Calculated properties

Cu3AuS2 (R-3m)
functional: DFT-r2SCAN
quadrupole coupling size (S): 8.21 MHz
highest NQR line (S): 4.11 MHz

Li<sub>2</sub>CrV(P<sub>2</sub>O<sub>7</sub>)<sub>2</sub> (P1, No. 1)
functional: r2SCAN+U
quadrupole coupling size (V): 10.1 MHz
highest NQR line (V): 2.15 MHz

SrCuSi (P6<sub>3</sub>/mmc, No. 194)
functional: DFT-r2SCAN
quadrupole coupling size (Cu): 12.2 MHz
highest NQR line (Cu): 6.11 MHz
field gradient Vzz (Si): -1.95 ×10²¹ V/m²
field gradient's asymmetry (Si): 0.00

ZrTi<sub>2</sub>NiPd<sub>3</sub>As<sub>4</sub> (Pm, No. 6)
functional: DFT-r2SCAN
quadrupole coupling size (Ni): 14.4 MHz
highest NQR line (Ni): 7.24 MHz

SrCu2Ag3 (P6/mmm)
functional: DFT-r2SCAN
quadrupole coupling size (Cu): 19.0 MHz
highest NQR line (Cu): 9.51 MHz
field gradient Vzz (Ag): 9.19 ×10²¹ V/m²
field gradient's asymmetry (Ag): 0.89

C<sub>9</sub>H<sub>5</sub>ClN<sub>2</sub>OS (P-1, No. 2)
functional: r2SCAN+rVV10
quadrupole coupling size (S): 42.3 MHz
highest NQR line (S): 23.0 MHz
field gradient Vzz (Cl): 34.9 ×10²¹ V/m²
field gradient's asymmetry (Cl): 0.08
quadrupole coupling size (Cl): 69.0 MHz
highest NQR line (Cl): 34.6 MHz

Zn<sub>2</sub>GaSbO<sub>6</sub> (R3, No. 146)
functional: DFT-r2SCAN
quadrupole coupling size (Sb): 6.39 MHz
highest NQR line (Sb): 1.92 MHz

V<sub>4</sub>SnC<sub>2</sub>S (P-6m2, No. 187)
functional: DFT-r2SCAN
quadrupole coupling size (S): 3.00 MHz
highest NQR line (S): 1.50 MHz

KBiCl<sub>4</sub> (C2/c, No. 15)
functional: r2SCAN+rVV10
quadrupole coupling size (Bi): 76.4 MHz
highest NQR line (Bi): 12.4 MHz

Pd2TiIn (P63/mmc)
functional: DFT-r2SCAN
quadrupole coupling size (Ti): 55.3 MHz
highest NQR line (Ti): 11.9 MHz
field gradient Vzz (In): -9.70 ×10²¹ V/m²
field gradient's asymmetry (In): 0.00
quadrupole coupling size (In): 181 MHz
highest NQR line (In): 30.2 MHz

NbPd<sub>9</sub>Al<sub>2</sub> (P4/mmm, No. 123)
functional: DFT-r2SCAN
quadrupole coupling size (Al): 0.208 MHz
highest NQR line (Al): 0.063 MHz

KCuP<sub>3</sub>O<sub>9</sub> (P1, No. 1)
functional: r2SCAN+U
quadrupole coupling size (Cu): 151 MHz
highest NQR line (Cu): 75.7 MHz